Computed values

MgTaPt2 [P4/mmm] was studied in GGA-PBEsol, where its DOS near E_F (about ±0.2 eV) equals 0.364 states/eV per atom, its average electron speed at the Fermi level equals 6.647 10⁵ m/s, its G_Hill equals 95.06 GPa, its Young's modulus (Voigt–Reuss–Hill average) equals 241.8 GPa, its unscreened plasma energy averaged over polarisation directions equals 5.767 eV and its unscreened plasma energy in the basal plane equals 5.597 eV.
Within GGA-PBEsol, Dy2AsO2 [I4/mmm] (on the lattice of Sc2AsO2) is found to have a DOS near E_F (about ±0.2 eV) of 2.722 states/eV per atom, a spin polarisation of the electronic states near the Fermi level of -94.11 % and a largest on-site spin moment of 4.841 μB.
BaCuZn2Ga [Imm2] was studied in vdW-DF3-opt1, where its DOS near E_F (about ±0.2 eV) equals 0.512 states/eV per atom.
Within TM, Sr3ZnAl3Si2 [P-62m] (remark: doubtful) is found to have a DOS near E_F (about ±0.2 eV) of 0.419 states/eV per atom.
Within r²SCAN, YNiGa [P-6m2] is found to have a DOS near E_F (about ±0.2 eV) of 0.725 states/eV per atom and an average electron speed at the Fermi level of 4.772 10⁵ m/s.
AuNi5Sn2 [I4/mmm] was studied in GGA-PBEsol (remark: doubtful: the average over energy may be far from the value at the Fermi level itself, and can even change the other way), where its DOS near E_F (about ±0.2 eV) equals 0.518 states/eV per atom.
Within LDA, NbIrCo [P63/mmc] (external pressure of 12 GPa) is found to have a DOS near E_F (about ±0.2 eV) of 0.726 states/eV per atom.
Nb2WAl3 [R-3m] was studied in GGA-PBEsol, where its DOS near E_F (about ±0.2 eV) equals 0.631 states/eV per atom, its G_Hill equals 94.08 GPa, its Young's modulus (Voigt–Reuss–Hill average) equals 239.9 GPa, its elastic constant C11 equals 288.6 GPa, its elastic constant C12 equals 126.7 GPa and its elastic constant C13 equals 113.2 GPa.